Simulation summary

Q: What does GLLB-SC give for rock-salt barium sulphide (space group Fm-3m, no. 225)?
A: The directionally averaged hole effective mass (harmonic mean) is 0.699 m_e.

Q: What does DFT (PBEsol) give for Hg$_{2}$O$_{7}$Ta$_{2}$ (space group Fd-3m, no. 227) (remark: doubtful)?
A: The directionally averaged hole effective mass (harmonic mean) is 1.229 m_e.

Task: estimate the r2SCAN meta-GGA result for Ca2Pd3Ge (space group R-3m).
Answer: density of states within about 0.2 eV of the Fermi energy 0.284 states/eV per atom

Task: estimate the DFT (PBEsol) result for Mg5Au (space group R32).
Answer: E$_{f}$ -0.19 eV/atom

Q: What does DFT (PBEsol) give for AsClMg$_{2}$ (space group R3m, no. 160) (+1.5% equibiaxial strain in (0001))?
A: The strain energy is 2.884 meV per atom and the average in-plane stress (tensile positive) is 1.174 GPa.

Q: What does r2SCAN meta-GGA give for half-Heusler MnPtSb?
A: The density of states within about 0.2 eV of the Fermi energy is 0.301 states/eV per atom, the Fermi velocity averaged over the Fermi surface is 8.152 10⁵ m/s, the spin polarisation in the vicinity of the Fermi level is 42.44 %, the modulus of rigidity (Hill average) is 35.37 GPa, the E$_{VRH}$ is 96.47 GPa and the elastic stiffness coefficient c$_{11}$ is 151.5 GPa.

Q: What does r2SCAN meta-GGA give for Al$_{2}$CuInO$_{4}$ (space group P-6m2, no. 187)?
A: The atomic volume is 10.8 Å³ per atom.

In experiments on TiO2 (phase not stated), the formation enthalpy is -944.7 kJ/mol (298 K).
Task: estimate the DFT (PBEsol) result for TiO2 (space group P3221).
Answer: E$_{f}$ -3.01 eV/atom